Calculated properties

r2SCAN run on Nb1 Pd1 Si1 (space group Pnma), (010) surface, 5.6 Å film finished: electronic DOS in a window of about ±0.2 eV centered on the Fermi energy = 0.699 states/eV per atom
r²SCAN+rVV10 run on Hf1 Mg1 Ni1 Zn1 (space group F-43m), (110) surface, 6.7 Å film finished: electronic DOS in a window of about ±0.2 eV centered on the Fermi energy = 0.734 states/eV per atom
r2SCAN run on Ge1 Si1 (space group Cm), Al substitutional on Si (next to 3 Ge and 1 Si), 1 in 18 finished: lattice parameter a = 13.02 angstrom, lattice constant b = 3.925 angstrom, c-axis lattice parameter = 5.577 angstrom, mean distance between the dopant and its 4 nearest neighbours = 2.438 angstrom, atomic volume change ΔΩ/Ω0 = 0.670 %
r2SCAN run on Ge5 Si3 (space group Amm2), neutral Si-on-Ge antisite defect (site 3 of 4), 48-atom cell, Ge-rich finished: defect formation enthalpy ΔHf = -0.03 eV